First-principles data

| crystal | case | functional | remark | nuclear quadrupole coupling constant C_Q of ¹⁷O [MHz] |
|---|---|---|---|---|
| a-InGaZnO4 (cooling rate 270 K/ps) | O atom (bonded to 1 In and 2 Ga; 2.53 Å from the defect) at an O vacancy holding one H (charge +1; as H on metal; the missing O was bonded to 1 In, 1 Ga and 1 Zn; nearest metals Ga at 2.0 Å, In at 2.1 Å, Zn at 2.7 Å, In at 3.1 Å and Ga at 3.4 Å) | HSE06 on r2SCAN geometries | such values missed their lab check; a learned potential made the glass; the sign means little, as η is near 1 | 5.54 |